First-principles data

orthorhombic TiTe (Pnma) by SCAN+rVV10 → density of states within about 0.2 eV of the Fermi level 0.660 states/eV per atom